formula; symmetry; system; method; remark; result
Sn4S3SeTe4; Cm; neutral selenium vacancy, calculated in a cell of 48 atoms; optB88-vdW; -; near-Fermi-level density of states (DOS, window half-width ≈ 0.4 eV) 0.335 states/eV per atom
Sc4NiCu2Ga; R-3m; neutral nickel-on-gallium antisite defect, calculated in a cell of 32 atoms; DFT (r2SCAN); -; "average displacement of first-nearest-neighbor atoms away from the defect site -0.031 Å; displacement d_max of the most displaced host atom 0.089 Å"
K3HfTa2O9; P-3m1; -; SCAN+rVV10; -; near-Fermi-level density of states (DOS, window half-width ≈ 0.4 eV) 0.392 states/eV per atom
NaLuO2; I4_1/amd; -; DFT (r2SCAN); -; volume 12.8 Å^3/atom
Zn2GaPN4; I-4; -; DFT (r2SCAN); -; electron effective mass 0.29 m₀
MoCr(111); Fd-3m; 13.8 Å thick; PET-OMat-S+D3(BJ) (machine-learned potential); -; γ_surf 4.01 J/m^2
EuPt2Si2; Fmmm; -; DFT-PBEsol; doubtful: the average over energy may be far from the value at the Fermi level itself, and can even change the other way; near-Fermi-level density of states (DOS, window half-width ≈ 0.4 eV) 1.498 states/eV per atom
ScBi3Se6(010); P2_1/m; 4.0 Å thick; hybrid DFT (HSE06); -; electron affinity 4.04 eV
Ta5Mo4Pt; P4/mmm; -; hybrid DFT (HSE06); doubtful: it includes the strain energy of another functional's geometry; E_f -0.32 eV/atom
SrPb3Cu2O6; C2; -; hybrid DFT (HSE06); doubtful; net magnetization 0.00 Bohr magnetons per atom
SnSi6C7; R3; -; PET-OMat-S (machine-learned potential); -; bulk modulus K 192 GPa
CoPd2Al3; P4/mmm; gold on the cobalt site, substitution level 1/4; PBEsol+DMFT; -; "largest screened d-shell local moment in the paramagnetic phase 0.443 μB; largest unscreened (instantaneous) d-shell local moment 1.363 μB"
Ge9Si5; Cm; neutral Si vacancy (site 4 of 5), 42-atom cell, Si-rich; DFT (r2SCAN); -; formation enthalpy 3.52 eV
Pt2Te(0001); P6_3/mmc; 17.4 Å thick; r2SCAN+SOC; -; γ_surf 2.03 J/m^2
B4P2AsSb; Cm; (010) surface, 5.0 Å film; hybrid DFT (HSE06); -; "average nearest-neighbor distance 1.932 Å; film thickness measured between the outermost atomic centers 4.022 Å; minimum nearest-neighbour distance 1.711 Å"
Mo4BSi(101); P4/mcc; 3.7 Å thick; DFT (LDA); doubtful: it includes the strain energy of another functional's geometry; γ_surf 2.98 J/m^2